{"formula": "Σ37 (610)[001] symmetric tilt grain boundary in fcc Al", "xc": "r2SCAN meta-GGA", "nearest-neighbour Al–Al spacing (minimum) [Å]": 2.62}
{"formula": "Σ5 (001) twist grain boundary in CsCl-type NiAl", "xc": "r2SCAN meta-GGA", "nearest-neighbour Al–Al spacing (minimum) [Å]": 2.53, "minimum Al-Ni distance [Å]": 2.36, "nearest-neighbour Ni–Ni spacing (minimum) [Å]": 2.47}
{"formula": "Σ19 (331)[1-10] symmetric tilt grain boundary in CsCl-type RhAl", "xc": "r2SCAN meta-GGA", "nearest-neighbour Al–Al spacing (minimum) [Å]": 2.69, "minimum Al-Rh distance [Å]": 2.35, "nearest-neighbour Rh–Rh spacing (minimum) [Å]": 2.75}
{"formula": "Σ35 (513)[11-2] symmetric tilt grain boundary in CsCl-type RuAl", "xc": "r2SCAN meta-GGA", "nearest-neighbour Al–Al spacing (minimum) [Å]": 2.62, "minimum Al-Ru distance [Å]": 2.35, "nearest-neighbour Ru–Ru spacing (minimum) [Å]": 2.29}
{"formula": "Al3Sc", "sg": "Pm-3m", "case": "L12 structure, in tension along [111], other stresses relaxed", "xc": "r2SCAN meta-GGA", "shortest interatomic distance d(Al–Al) at the highest stress for pairs that were neighbours before straining [Å]": 2.84, "largest separation of initially neighboring aluminum atoms at the highest stress reached [Å]": 3.27, "shortest interatomic distance d(Al–Sc) at the highest stress for pairs that were neighbours before straining [Å]": 2.84, "maximum Al–Sc bond length at peak stress (bonds as defined in the unstrained crystal) [Å]": 3.27}